Computed values

With r2SCAN molecular dynamics, we obtain for the Sb knock-on in aluminium antimonide (F-43m, no. 216) (bonded to 4 Al, 144-atom cell at 0 K, kicked about 3° off [100], 52° from pointing at a bonded neighbour, on a line that passes 2.0 Å from the Al atom 4.7 Å ahead) a maximum excursion d_max of the primary knock-on atom (PKA) following a recoil of 6.91 eV of 1.94 Å, a maximum excursion d_max of the primary knock-on atom (PKA) following a recoil of 8.29 eV of 2.31 Å, a maximum excursion d_max of the primary knock-on atom (PKA) following a recoil of 9.95 eV of 3.05 Å, a maximum excursion d_max of the primary knock-on atom (PKA) following a recoil of 11.9 eV of 3.61 Å, a maximum excursion d_max of the primary knock-on atom (PKA) following a recoil of 13.1 eV of 5.04 Å and a maximum excursion d_max of the primary knock-on atom (PKA) following a recoil of 14.3 eV of 6.33 Å.

Calculations on the Ga knock-on in InGaAs2 (CuAu-ordered zinc blende structure, bonded to 4 As, 144-atom cell at 0 K, kicked along [-0.75 1 0.93], 65° from pointing at a bonded neighbour, on a line that passes 2.0 Å from the In atom 3.6 Å ahead) with r2SCAN molecular dynamics yield a maximum excursion d_max of the primary knock-on atom (PKA) following a recoil of 6.91 eV of 3.26 Å, a maximum excursion d_max of the primary knock-on atom (PKA) following a recoil of 7.57 eV of 4.01 Å and a maximum excursion d_max of the primary knock-on atom (PKA) following a recoil of 8.29 eV of 5.11 Å.